Formula  Space group  System  Method  Remark  Result
monoclinic Sr2Ni2In5Sn  C2  -  r2SCAN+rVV10  -  electronic density of states near the Fermi level (within about 0.4 eV) 0.477 states/eV per atom
hexagonal CrB2  P6_3/mmc  -  HISS  -  electronic density of states near the Fermi level (within about 0.4 eV) 0.176 states/eV per atom
AlIn3Se4  Pm-3m  -  r2SCAN+SOC  -  electronic density of states near the Fermi level (within about 0.4 eV) 0.440 states/eV per atom
trigonal Ga4Al2NSb5  P3m1  -  vdW-DF-cx  -  electronic density of states near the Fermi level (within about 0.4 eV) 0.147 states/eV per atom
orthorhombic InSb  Cmcm  biaxially strained by +1.2% in the (010) plane  AM05  -  electronic density of states near the Fermi level (within about 0.4 eV) 0.427 states/eV per atom
monoclinic Ir2SbAsTe2  Pm  -  mBEEF  -  electronic density of states near the Fermi level (within about 0.4 eV) 0.074 states/eV per atom
monoclinic TiSn3Se8  P2/m  +1.2% axial strain in the [100] direction  DFT-r2SCAN  -  electronic density of states near the Fermi level (within about 0.4 eV) 0.238 states/eV per atom
BaAu2AlGe  F222  -  rev-vdW-DF2  -  electronic density of states near the Fermi level (within about 0.4 eV) 0.462 states/eV per atom
cubic ordered Zr0.75Ti0.25  Pm-3m  -  DFT-PBEsol  -  electronic density of states near the Fermi level (within about 0.4 eV) 1.516 states/eV per atom; maximum phonon frequency at Γ (simulation cell) 199.7 cm-1; mixing energy relative to Zr and Ti in the Fm-3m structure 27.95 meV per atom
monoclinic NbPt5  P2/m  -  DFT (LDA)  -  electronic density of states near the Fermi level (within about 0.4 eV) 0.793 states/eV per atom
tetragonal CrAu2Pd  P4/mmm  -  DFT (LDA)  -  electronic density of states near the Fermi level (within about 0.4 eV) 0.660 states/eV per atom; spin polarization near the Fermi level 80.39 %; largest on-site spin moment 3.681 μB
FeSi4  Fmmm  -  DFT-r2SCAN  -  electronic density of states near the Fermi level (within about 0.4 eV) 0.332 states/eV per atom
tetragonal CaNi2P2  I4/mmm  -  HSEsol  -  electronic density of states near the Fermi level (within about 0.4 eV) 0.310 states/eV per atom
hexagonal CoNiAs  P-62m  -  HSE12s  doubtful: the run may have ended in a false, metastable or unconverged electronic or spin state  electronic density of states near the Fermi level (within about 0.4 eV) 0.261 states/eV per atom
WC-type ZrTe  -  -  DFT (LDA)  -  electronic density of states near the Fermi level (within about 0.4 eV) 0.255 states/eV per atom
orthorhombic HfCu  Cmme  -  DFT-r2SCAN  -  electronic density of states near the Fermi level (within about 0.4 eV) 0.505 states/eV per atom
Co6Zn3Si2Ge  Cmmm  -  HISS  -  electronic density of states near the Fermi level (within about 0.4 eV) 0.323 states/eV per atom; E_mix (ref. Co2ZnSi and Co2ZnGe, both P4/mmm) 8.611 meV per atom
monoclinic Cu2PbTe3  Cm  -  DFT-PBEsol  -  electronic density of states near the Fermi level (within about 0.4 eV) 0.528 states/eV per atom; maximum phonon frequency at Γ (simulation cell) 185.8 cm-1
tetragonal ordered Ba0.5Ca0.5In0.25Ga0.75Al  I4mm  -  DFT-HSE06  -  electronic density of states near the Fermi level (within about 0.4 eV) 0.257 states/eV per atom
monoclinic ordered Cu5Sn0.5Ge0.5  C2/m  -  SG4  -  electronic density of states near the Fermi level (within about 0.4 eV) 0.291 states/eV per atom
orthorhombic PdAg2Ga  Fmmm  -  DFT-r2SCAN  -  electronic density of states near the Fermi level (within about 0.4 eV) 0.285 states/eV per atom; maximum phonon frequency at Γ (simulation cell) 215.4 cm-1
trigonal Ba4Ga3Si5  P3m1  -  DFT-PBEsol  -  electronic density of states near the Fermi level (within about 0.4 eV) 0.442 states/eV per atom; maximum phonon frequency at Γ (simulation cell) 397.6 cm-1; E_mix (ref. BaSi2 and BaGa2, both P-3m1) -37.02 meV per atom
TiWSi  Pnma  -  DFT-r2SCAN  -  electronic density of states near the Fermi level (within about 0.4 eV) 0.438 states/eV per atom
trigonal Pb5SnS5Te  P3m1  -3% biaxial (11-20) strain at constant perpendicular cell length  optB88-vdW  -  electronic density of states near the Fermi level (within about 0.4 eV) 0.088 states/eV per atom
Mg5ZrPd3Zn3  Imm2  -  DFT-r2SCAN  -  electronic density of states near the Fermi level (within about 0.4 eV) 0.409 states/eV per atom; G_Hill 35.25 GPa; Hill-averaged Young's modulus 92.61 GPa; Hill-averaged Poisson ratio 0.314; longitudinal wave speed cL in a polycrystal 4.666 km/s; isotropic aggregate VS 2.432 km/s
Ti3MoCu2  P4/mmm  -  r2SCAN+rVV10  -  electronic density of states near the Fermi level (within about 0.4 eV) 1.063 states/eV per atom
monoclinic La3As2Se  C2/m  -  r2SCAN+SOC  -  electronic density of states near the Fermi level (within about 0.4 eV) 0.344 states/eV per atom
tetragonal Rh5Ni  P4/mmm  -  DFT-r2SCAN  -  electronic density of states near the Fermi level (within about 0.4 eV) 1.426 states/eV per atom; maximum phonon frequency at Γ (simulation cell) 254.7 cm-1
hexagonal ordered SrAg3Al0.5Ga1.5  P-6m2  -  DFT-PBEsol  doubtful  electronic density of states near the Fermi level (within about 0.4 eV) 0.431 states/eV per atom
orthorhombic NbCo2B2  Fmmm  -  WC  -  electronic density of states near the Fermi level (within about 0.4 eV) 0.627 states/eV per atom
monoclinic Co4Ni2Pt3  C2/m  -  DFT-HSE06  -  electronic density of states near the Fermi level (within about 0.4 eV) 0.362 states/eV per atom; spin polarization near the Fermi level -24.25 %; largest on-site spin moment 2.224 μB
hexagonal Ti6MoAlC4  P-6m2  -  DFT (LDA)  -  electronic density of states near the Fermi level (within about 0.4 eV) 0.499 states/eV per atom